Calculated properties

r²SCAN+rVV10 predicts that tetragonal P42/nmc HfO2 co-doped with Sc on 3.12% of cation sites and H on 1.56% of anion sites (0 GPa, Hf31ScO63H quasirandom supercell, single configuration) has an effective coordination number of hydrogen of 2.4 and an average length of bonds to H of 2.093 Å.